Calculated properties

1. hexagonal GaN, (Mn_Ga–v_Ga) defect complex, spin magnetic moments of 2 and 3 μB in charge states -1 and -2, respectively: DD-r2SCAN (remark: the spin is unsure; may be a broken-symmetry spin state) (1-/2-) CTL above the VBM 2.12 eV, (1-/2-) CTL below the CBM 1.57 eV
2. 4H-SiC, Sc_Si defect, minimum-energy configuration at every charge state: r²SCAN (remark: not checked against measurements) (0/1-) CTL above the VBM 0.25 eV, d(E_T − E_V)/dp, 0/-1 level 3 meV/GPa, pressure coefficient of E_C − ε(0/-1) -1 meV/GPa; vs experiment: SiC (6H, P63mc): defect level above the valence band 0.24 eV (for Sc, acceptor, thermal ionisation)
3. quartz (SiO2) (space group #154), P_O defect, minimum-energy configuration at every charge state: HSE06 (remark: the spin is unsure; not checked against measurements) (1+/0) CTL above the VBM 2.23 eV, d(E_T − E_V)/dp, +1/0 level 16 meV/GPa, pressure coefficient of E_C − ε(+1/0) 89 meV/GPa
4. ZnGaInO4 (space group #10), (v_In–v_O) defect complex, In and O sites in an ordered cation arrangement, the In site with 6 O neighbours (mean distance 2.19 Å), the O site with 3 In + 1 Zn (mean distance 2.12 Å), net moment of 2 μB in charge state +1 and 1 μB in charge state 0: HSE06 (remark: one charge is never the lowest (negative U)) (1+/0) CTL above the VBM 0.43 eV, (1+/0) CTL below the CBM 2.59 eV
5. hexagonal La2O3 (space group P-3m1), N on O's site next to interstitial H, in its lowest form at each charge: DD-r2SCAN (remark: the pair may not be bound; not checked against measurements) (0/2-) CTL above the VBM 4.57 eV, d(E_T − E_V)/dp, 0/-2 level 6 meV/GPa, pressure coefficient of E_C − ε(0/-2) -3 meV/GPa
6. isolated F adatom on an unsupported 1T-PtS2 monolayer: rev-vdW-DF2 (remark: such values missed their lab check) (1+/0) CTL above the VBM 0.72 eV, (1+/0) CTL below the CBM 1.04 eV, vacuum-aligned ε(+1/0) -5.84 eV, (0/1-) CTL above the VBM 1.26 eV, (0/1-) CTL below the CBM 0.50 eV, vacuum-aligned ε(0/-1) -5.31 eV
7. Pt_Mo–H_ad complex in free-standing monolayer 2H-MoS2: r2SCAN+rVV10 (remark: such values missed their lab check) (2+/1+) CTL above the VBM -0.59 eV, (2+/1+) CTL below the CBM 2.36 eV, vacuum-aligned ε(+2/+1) -6.75 eV, (1+/0) CTL above the VBM 0.46 eV, (1+/0) CTL below the CBM 1.31 eV, vacuum-aligned ε(+1/0) -5.70 eV
8. monoclinic HfO2 (space group P21/c), interstitial P: G0W0@r2SCAN + r2SCAN relaxation energies (remark: a lower state may be missing; an unsure finite-size correction; the host's gap may be too narrow; not converged with the cell's size; not checked against measurements) (5+/3+) CTL above the VBM 1.69 eV
9. ordered Hf0.5Zr0.5O2 (space group #4), Ta_Zr defect, ordered alloy: HSE06 (remark: spin-orbit coupling matters here, and is left out; less sure for a partly filled d or f shell; the host's gap may be too narrow; this method missed its lab check) (1+/0) CTL above the VBM 4.67 eV, (1+/0) CTL below the CBM 1.08 eV, (0/1-) CTL above the VBM 5.12 eV, (0/1-) CTL below the CBM 0.62 eV
10. β-Si3N4 (space group #176), As_N defect, N site with Si coordination number 3 and average bond distance 1.74 Å, supercell moment 1 μB for charge -1, 0 μB for charge -2, metastable atomic arrangement for charge -2: HSE06 (remark: one charge is never the lowest (negative U)) (1-/2-) CTL above the VBM 5.07 eV, (1-/2-) CTL below the CBM 0.70 eV
11. intra-sublayer S divacancy in free-standing 1T-phase monolayer HfS2: HSE06 (remark: a shallow level, mostly set by the cell's size; depends on the cell's size; such values missed their lab check) (2+/1+) CTL above the VBM 1.58 eV, (2+/1+) CTL below the CBM 0.60 eV, vacuum-aligned ε(+2/+1) -5.48 eV, (1+/0) CTL above the VBM 1.92 eV, (1+/0) CTL below the CBM 0.27 eV, vacuum-aligned ε(+1/0) -5.14 eV
12. interstitial O in non-crystalline In-Zn oxide of metal ratio In:Zn = 1:1, where the defect of charge 0 is a peroxide species, each O coordinated to Zn and In, the first at 1.96 and 2.13 Å, the second at 1.92 and 2.35 Å, respectively: HSE06 (relaxed in HSE06) (remark: a learned potential made the glass; not checked against measurements, and a related check on crystals missed; one site in one model) (0/2-) CTL above the VBM 1.21 eV
13. monoclinic ZrO2 (space group P21/c), Pd on Zr's site: HSE06 (remark: less sure for a partly filled d or f shell; the host's gap may be too narrow) (2-/3-) CTL above the VBM 4.18 eV, (2-/3-) CTL below the CBM 1.08 eV, (3-/4-) CTL above the VBM 4.95 eV, (3-/4-) CTL below the CBM 0.32 eV
14. α-Al2O3 (space group R-3c), C on Al's site: r2SCAN with HSE06 band edges (remark: an unsure finite-size correction; the host's gap may be too narrow; this method missed its lab check) (4-/5-) CTL above the VBM 6.86 eV, (4-/5-) CTL below the CBM 1.25 eV
15. diamond cubic Si, Cd_i defect, total magnetic moment 1 μB for q = +1 and 0 μB for q = 0, metastable configuration at q = +1: DD-r2SCAN (remark: one charge is never the lowest (negative U)) (1+/0) CTL above the VBM 0.07 eV, (1+/0) CTL below the CBM 1.08 eV
16. α-GeTe (space group #160), O_i defect: HSE06 (remark: a lower state may be missing; spin-orbit coupling matters here, and is left out; this method missed its lab check) (0/2-) CTL above the VBM 0.09 eV, (0/2-) CTL below the CBM 0.63 eV
17. ferroelectric Ta2Bi2SrO9, Zn_Ta defect: DD-RSH-CAM (2+/0) CTL above the VBM 1.25 eV, (2+/0) CTL below the CBM 3.22 eV
18. vacancy of N in free-standing monolayer h-BN: r2SCAN+rVV10 (remark: such values missed their lab check) (1+/0) CTL above the VBM 2.04 eV, vacuum-aligned ε(+1/0) -4.01 eV, (0/1-) CTL above the VBM 4.23 eV, vacuum-aligned ε(0/-1) -1.81 eV
19. chlorine substituting for sulfur in a free-standing 2H Janus WSSe single layer: HSE06 (remark: such values missed their lab check) (1+/0) CTL above the VBM 1.52 eV, (1+/0) CTL below the CBM 0.72 eV, vacuum-aligned ε(+1/0) -4.30 eV, (0/1-) CTL above the VBM 2.37 eV, (0/1-) CTL below the CBM -0.13 eV, vacuum-aligned ε(0/-1) -3.45 eV
20. 2H-WS2 (space group P63/mmc), interstitial H: HSE06 (remark: a charge may not be stable; not checked against measurements) (1+/0) CTL above the VBM 1.00 eV, (1+/0) CTL below the CBM 0.59 eV, (0/1-) CTL above the VBM 1.19 eV, (0/1-) CTL below the CBM 0.40 eV
21. α-Ga2O3 (space group #167), Pb_Ga defect: r2SCAN with HSE06 band edges (remark: spin-orbit coupling matters here, and is left out; a charge may not be stable; the host's gap may be too narrow; this method missed its lab check) (1+/0) CTL above the VBM 3.58 eV, (1+/0) CTL below the CBM 1.06 eV, (0/1-) CTL above the VBM 3.63 eV, (0/1-) CTL below the CBM 1.01 eV
22. GeAsSe (space group #52), H_Se defect: HSE06 (remark: a charge may not be stable; this method missed its lab check) (1+/0) CTL above the VBM 1.11 eV, (1+/0) CTL below the CBM 1.20 eV, (0/1-) CTL above the VBM 1.31 eV, (0/1-) CTL below the CBM 1.00 eV
23. isolated Zr adatom on an unsupported 1T-ZrSe2 monolayer: rev-vdW-DF2 (remark: such values missed their lab check) (1+/0) CTL above the VBM 0.14 eV, (1+/0) CTL below the CBM 0.32 eV, vacuum-aligned ε(+1/0) -5.62 eV, (0/1-) CTL above the VBM 0.44 eV, (0/1-) CTL below the CBM 0.01 eV, vacuum-aligned ε(0/-1) -5.32 eV
24. Mg_Mo in free-standing monolayer 2H-MoTe2: rev-vdW-DF2 (remark: such values missed their lab check) (1+/0) CTL above the VBM -0.09 eV, (1+/0) CTL below the CBM 1.19 eV, vacuum-aligned ε(+1/0) -5.17 eV, (0/1-) CTL above the VBM 0.48 eV, (0/1-) CTL below the CBM 0.62 eV, vacuum-aligned ε(0/-1) -4.60 eV